Simulation summary

Calculations on the AgInS₂(101) (I4̄2d)/InGaSb₂(100) (P4̄m2) [zincblende (110)] interface with r2SCAN+rVV10 with HSE06 band edges yield a ΔE_v (film relative to the substrate) of -1.15 eV and a ΔE_c (film relative to the substrate) of 0.19 eV.